DFT results

[AMSET without the carriers' screening of phonons (r2SCAN's bands fitted to HSE06's, with spin-orbit coupling)] monoclinic AgGaSe3Zn (#8): AMSET-calculated mobility at 600 K for a hole concentration of 10¹⁹ cm⁻³ = 12 cm² V⁻¹ s⁻¹